DFT results

Task: estimate the r2SCAN-D4//ωB97X-D3(BJ) result for the protonolysis reaction MoO2F2(g) + HCl(g) → MoO2ClF(g) + HF(g) (remark: the same calculation in ωB97M-V missed its lab check on transition metals' reaction enthalpies).
Answer: ΔH_rxn at 298 K 4.3 kJ mol⁻¹

Task: estimate the PBE0-D3(BJ)//ωB97X-D3(BJ) result for the formation of CoHCl(CO)3 from Co(CO)3 and HCl by gas-phase oxidative addition (remark: the same calculation in ωB97M-V missed its lab check on transition metals' reaction enthalpies; the path may end in a higher isomer of the product).
Answer: ΔH_rxn at 298 K -53.2 kJ mol⁻¹

Q: What does ωB97M(2)//PBE0-D3(BJ) give for the gas-phase reaction La(hfac)3 + H2O → La(OH)(hfac)2 + Hhfac (hfac: hexafluoroacetylacetonato) (remark: not checked against measurements)?
A: The enthalpy of reaction at 298 K is 98.3 kJ mol⁻¹.

Q: What does r2SCAN-D4//PBE0-D3(BJ) give for the gas-phase reaction Ir(allyl)(C2H4)2 + H2 → IrH(C2H4)2 + propene (remark: not checked against measurements)?
A: The enthalpy of reaction at 298 K is 79.5 kJ mol⁻¹.

Q: What does CCSD(T)//PBE0-D3(BJ) give for the gas-phase reaction Si(OEt)4 → Si(OH)(OEt)3 + C2H4 (remark: not checked against measurements)?
A: The enthalpy of reaction at 298 K is 52.7 kJ mol⁻¹.

Q: What does CCSD(T)//PBE0-D3(BJ) give for the gas-phase reaction WHF5 → WF4 + HF (remark: not checked against measurements)?
A: The enthalpy of reaction at 298 K is 73.5 kJ mol⁻¹.

Task: estimate the PBE0-D3(BJ) result for the gas-phase reaction InCl2(NiPr2) → InCl2(NHiPr) + propene (remark: not checked against measurements).
Answer: enthalpy of reaction at 298 K 79.0 kJ mol⁻¹ and ΔS(298 K, 1 bar) for the reaction 190 J/(mol K)

Task: estimate the PBE0-D3(BJ)//ωB97X-D3(BJ) result for the vapor-phase ligand metathesis of NiCl2 with BH3 giving NiHCl and BH2Cl (remark: not checked against measurements).
Answer: ΔH_rxn at 298 K 42.7 kJ mol⁻¹

Task: estimate the r2SCAN-D4//ωB97X-D3(BJ) result for the gas-phase reaction WCl5 + cyclo[OSiH2OSiH2] → W(OSiH2OSiH2Cl)Cl4 (second reactant: a molecular model of a siloxane ring of two Si; surface modeled: silica) (remark: not checked against measurements; strong spin-orbit coupling is left out).
Answer: ΔH_rxn at 298 K -156.9 kJ mol⁻¹

Task: estimate the ωB97M-V//PBE0-D3(BJ) result for the gas-phase reaction Al(CH3CH(CH2)CH3)Br2 → Al(CH3)Br2 + CH3CHCH2 (remark: not checked against measurements).
Answer: enthalpy of reaction at 298 K 80.5 kJ mol⁻¹

Q: What does PBE0-D3(BJ)//ωB97X-D3(BJ) give for the gas-phase ligand exchange MoCl4 + AlH3 → MoHCl3 + AlH2Cl (remark: not checked against measurements)?
A: The ΔH_rxn at 298 K is -55.5 kJ mol⁻¹.

Q: What does ωB97M-V//PBE0-D3(BJ) give for the gas-phase reaction Sc(Me-amd)Cp2 → Sc(Me-amd)Cp + Cp (Me-amd: N,N'-dimethylacetamidinate) (remark: not checked against measurements)?
A: The enthalpy of reaction at 298 K is 403.6 kJ mol⁻¹.